Crystal  Space group  System  Functional  Remark  Surface energy σ [J/m2]
Y4CoAg  C2/c  (100) surface, 12.2 Å film  HISS  doubtful: it includes the strain energy of another functional's geometry  1.05
NiAl2  C2/m  (100) surface, 19.3 Å film  EAM (force field)  -  1.26
Cu2ZnSiSSe3  Cm  (010) surface, 11.5 Å film  r2SCAN+rVV10  -  0.72
TaTcIrAl  F-43m  (110) surface, 13.1 Å film  LDA  doubtful: it includes the strain energy of another functional's geometry  2.99
Mg5Ga2  C2/c  (001) surface, 4.5 Å film  PBEsol  -  0.78
Ta3O7F  Cmmm  (010) surface, 10.7 Å film  r²SCAN  -  1.30
Zr2N2O  C2/m  (110) surface, 11.7 Å film  MACE-MPA-0+D3(BJ) (machine-learned potential)  -  2.11
Sc2CoSi2  C2/m  (010) surface, 3.9 Å film  HSE06  doubtful: it includes the strain energy of another functional's geometry  2.04
Au2Ag3In2  C2/m  (001) surface, 13.1 Å film  OFR2  doubtful: it includes the strain energy of another functional's geometry  0.82
Ba2MgBi2  Cmc21  (110) surface, 14.4 Å film  HSE06  -  0.63
Zr5In3  Fmmm  (110) surface, 12.7 Å film  r2SCAN+rVV10  doubtful: it includes the strain energy of another functional's geometry  1.63
NbRhNi2  Pmmn  (001) surface, 9.2 Å film  HSE06  doubtful: it includes the strain energy of another functional's geometry  2.79
Sc4AgZn5  P4/mmm  (110) surface, 4.6 Å film  MACE-MPA-0 (machine-learned potential)  -  1.08
Rb2Te5  C2/m  (110) surface, 13.5 Å film  r²SCAN  -  0.14
ordered Cd0.2Hg0.8Se0.4Te0.6  R3m  (11-20) surface, 6.8 Å film  LDA  -  0.37
BaMn3As3  P63/m  (10-10) surface, 15.0 Å film  r²SCAN  doubtful  0.38